Computed values

- monoclinic Rb2NaInI4 [P2/m]: r²SCAN average distance from the I site to its 6 nearest neighbors 3.547 Å